At the r2SCAN+rVV10 level, cubic Ag2O (110) on a trigonal SiO2 (01-11) substrate shows a work of separation of 1.60 J/m², a shortest distance across of 1.61 Å and an interface dipole of -1.34 eV.
According to r2SCAN+rVV10, fcc Au (111) on a wurtz-stannite Cu2CdSiSe4 (010) substrate (remark: this method failed a lab check: work of separation) has a work of separation of 0.870 J/m².